Calculated properties

1. gaseous TaCl4(dmp)⁻, doublet, anion of: tetrachloro(3-dimethylaminopropyl)tantalum: ωB97X-D3(BJ) C–Ta–N angle 76 deg, Cl-Ta-Cl bond angle (min.) 90 deg, maximum Cl–Ta–Cl valence angle 177 deg, smallest angle subtended at tantalum by its chlorine and nitrogen neighbours 81 deg, maximum bond angle θ(Cl-Ta-N) 171 deg